compound & space group & method & remark & result \\
\hline
IrO$_2$(110)–single-layer WSSe (S side down) interface & - & r2SCAN+rVV10 & - & energy per unit area to separate the interface into unrelaxed slabs 0.652 J/m^2; interfacial spacing 2.06 angstrom; work function Φ of the contact 6.06 eV; vacuum level with the sheet relative to that without it -1.47 eV \\
Pbam PbZrO$_3$(001)/P4mm BaTiO$_3$(100) junction & - & r2SCAN+rVV10 with HSE06 band edges & - & VBM of PbZrO$_3$ relative to BaTiO$_3$ 0.767 eV; CBM of PbZrO$_3$ relative to BaTiO$_3$ 1.02 eV \\
P6$_3$/mmc Mo$_2$GaC(0001) deposited on P4$_2$/nmc ZrO$_2$(001) & - & r2SCAN+rVV10 & - & shortest interatomic distance across the interface 2.01 angstrom; interface dipole 0.256 eV \\
monolayer α-In2Se3 (tetrahedral In down) on Ti3C2Cl2 & - & r2SCAN+rVV10 with HSE06 band edges & this method failed a lab check: a barrier's change between two contacts, against spectra & n-type Schottky barrier height 0.382 eV; p-type Schottky barrier height 1.16 eV \\
AuAl$_2$/AlGaSb$_2$(001) interface & - & r²SCAN & - & energy per unit interface area 0.802 J/m^2 \\
P2$_1$/c Bi$_2$O$_3$(010)/P4$_2$/mnm SnO$_2$(101) junction & - & r2SCAN+rVV10 with HSE06 band edges & - & VBM of Bi$_2$O$_3$ relative to SnO$_2$ 1.71 eV; CBM of Bi$_2$O$_3$ relative to SnO$_2$ 1.92 eV \\
Al4 In2 O9 & #165 & evGW0 from r2SCAN & - & minimum vertical QP gap in eigenvalue-only self-consistent GW with fixed W (evGW0) 6.36 eV \\
I4/mmm TiGa$_3$(101) deposited on R$\bar{3}$c MgCO$_3$(10$\bar{1}$4) & - & r2SCAN+rVV10 & - & shortest interatomic distance across the interface 2.22 angstrom; interface dipole 0.572 eV \\